## cubic boron nitride, nickel-for-boron substitution (NiB), charge -1, spin 1, about Cs symmetry, nucleus: B with 4 N at 1.50 to 1.59 Å, 2.54 Å from the atom with the most spin, mean of 2 alike
HSE06 hybrid DFT results
remark: in a test radical the isotropic part was over 25% off the all-electron value
principal ¹¹B hyperfine value (smallest in size): 1.59 MHz
principal ¹¹B hyperfine value (middle in size): 1.95 MHz
principal ¹¹B hyperfine value (largest in size): 5.54 MHz
core-polarization part of the isotropic ¹¹B hyperfine coupling: -0.03 MHz